Q: What does CHGNet 0.3.0 (machine-learned potential) give for PtRb2S2 in Immm, no. 71 (-1.2% uniaxial strain along [100])?
A: The elastic strain energy is 0.779 meV per atom and the uniaxial tensile stress (negative in compression) is -0.755 GPa.

Q: What does PET-MAD-S 1.6 (machine-learned potential) give for Na4SSe in P4/mmm (+2% biaxial strain in the (001) plane)?
A: The elastic strain energy is 3.313 meV per atom and the average of the two in-plane principal stresses (tension taken as positive) is 1.064 GPa.

Q: What does LDA give for ordered Si0.5Ge0.5 in P-3m1, no. 164 (-3% uniaxial strain along [0001])?
A: The elastic strain energy is 11.00 meV per atom and the uniaxial tensile stress (negative in compression) is -5.792 GPa.

Q: What does PET-OMat-S+D3(BJ) (machine-learned potential) give for ordered In1.5Ga0.5O3 in R3, no. 146 (+2% biaxial strain in the (0001) plane)?
A: The elastic strain energy is 9.797 meV per atom and the average of the two in-plane principal stresses (tension taken as positive) is 6.380 GPa.

Task: estimate the MACE-MPA-0 (machine-learned potential) result for ordered W0.5Mo0.5N in Imm2, no. 44 (-1% uniaxial strain along [010]).
Answer: elastic strain energy 2.650 meV per atom and uniaxial tensile stress (negative in compression) -8.590 GPa

Task: estimate the PBE result for cubic Na3SbSe4 (-1.2% biaxial strain in the (001) plane).
Answer: elastic strain energy 0.981 meV per atom and average of the two in-plane principal stresses (tension taken as positive) -0.404 GPa

Q: What does PET-OMat-S (machine-learned potential) give for Ti5ZrN6 in C2/m, no. 12 (+2.4% uniaxial strain along [100], other dimensions held)?
A: The elastic strain energy is 7.524 meV per atom and the uniaxial tensile stress (negative in compression) is 9.799 GPa.

Task: estimate the LDA result for Ga2PbO4 in Cc, no. 9 (+0.75% biaxial strain in the (001) plane).
Answer: elastic strain energy 0.747 meV per atom and average of the two in-plane principal stresses (tension taken as positive) 1.089 GPa

Q: What does PET-OMAD-S (machine-learned potential) give for Mo2WN3 in Cmc21, no. 36 (+0.75% biaxial strain in the (001) plane)?
A: The elastic strain energy is 2.012 meV per atom and the average of the two in-plane principal stresses (tension taken as positive) is 4.331 GPa.

Task: estimate the PET-OMAD-S (machine-learned potential) result for Sn2Ge3Si3 in Pm (+2.4% biaxial strain in the (001) plane, other dimensions held).
Answer: elastic strain energy 12.38 meV per atom and average of the two in-plane principal stresses (tension taken as positive) 3.202 GPa

Q: What does PBE+D3(BJ) give for SnSSe in C2/m, no. 12 (-1.5% uniaxial strain along [010])?
A: The elastic strain energy is 1.769 meV per atom and the uniaxial tensile stress (negative in compression) is -1.574 GPa.

Task: estimate the r2SCAN+D3(BJ) result for Ga2CS in R3m, no. 160 (+2% uniaxial strain along [0001]).
Answer: elastic strain energy 2.674 meV per atom and uniaxial tensile stress (negative in compression) 2.611 GPa

Task: estimate the PET-OMat-S (machine-learned potential) result for NiPdCo6 in Pm, no. 6 (-4.5% biaxial strain in the (001) plane).
Answer: elastic strain energy 59.21 meV per atom and average of the two in-plane principal stresses (tension taken as positive) -20.58 GPa

Task: estimate the PET-OMat-S (machine-learned potential) result for MnO in R-3m (-1.5% biaxial strain in the (0001) plane, other dimensions held) (remark: doubtful).
Answer: elastic strain energy 5.409 meV per atom and average of the two in-plane principal stresses (tension taken as positive) -5.269 GPa

Q: What does CHGNet 0.3.0 (machine-learned potential) give for ordered Mg0.5Cd0.25Zn0.25O in C2/m, no. 12 (-1% biaxial strain in the (100) plane)?
A: The elastic strain energy is 1.260 meV per atom and the average of the two in-plane principal stresses (tension taken as positive) is -1.911 GPa.

Task: estimate the PBE+D3(BJ) result for a sheet of InSbTe3 (+1.6% biaxial strain in its plane).
Answer: elastic strain energy 3.076 meV per atom and mean in-plane 2D stress (positive = tensile) 1.132 N/m

Task: estimate the LDA result for CdBaPF in P4/nmm, no. 129 (+4.5% biaxial strain in the (001) plane).
Answer: elastic strain energy 23.74 meV per atom and average of the two in-plane principal stresses (tension taken as positive) 3.823 GPa

Q: What does GFN1-xTB (tight binding) give for AlB3P4 in P-43m, no. 215 (+4.5% uniaxial strain along [111])?
A: The elastic strain energy is 17.95 meV per atom and the uniaxial tensile stress (negative in compression) is 8.660 GPa.

Task: estimate the PET-MAD-S 1.6+D3(BJ) (machine-learned potential) result for CdS in P63mc (+1% biaxial strain in the (10-10) plane).
Answer: elastic strain energy 1.138 meV per atom and average of the two in-plane principal stresses (tension taken as positive) 0.713 GPa

Q: What does PBE give for Be2LiSiGe in P4/nmm, no. 129 (-1.5% biaxial strain in the (001) plane, other dimensions held)?
A: The elastic strain energy is 3.395 meV per atom and the average of the two in-plane principal stresses (tension taken as positive) is -2.800 GPa.

Task: estimate the PBEsol result for ordered MgSn0.5Si0.5N2 in I-4, no. 82 (+3% biaxial strain in the (001) plane).
Answer: elastic strain energy 8.673 meV per atom and average of the two in-plane principal stresses (tension taken as positive) 3.723 GPa

Task: estimate the PW91 result for InN (-2.25% biaxial strain in the (11-20) plane, other dimensions held).
Answer: elastic strain energy 15.11 meV per atom and average of the two in-plane principal stresses (tension taken as positive) -6.907 GPa

Task: estimate the PBE+D3(BJ) result for hexagonal Na3Sb in P63/mmc (+0.75% biaxial strain in the (0001) plane).
Answer: elastic strain energy 0.610 meV per atom and average of the two in-plane principal stresses (tension taken as positive) 0.461 GPa

Q: What does PBEsol give for SrLaGaO4 in I4mm (-0.75% biaxial strain in the (110) plane)?
A: The elastic strain energy is 1.519 meV per atom and the average of the two in-plane principal stresses (tension taken as positive) is -2.180 GPa.